1. SiO2 (amorphous), one CO2 molecule, at one cell's lowest site, centred 2.98 Å from the nearest atom of the undisturbed glass, closest contact O to O 2.85 Å: r2SCAN+rVV10 (remark: not checked against measurements; a learned potential made the glass) solution energy (from the free gas, negative if bound) -0.45 eV, zero-point correction to the solution energy 0.03 eV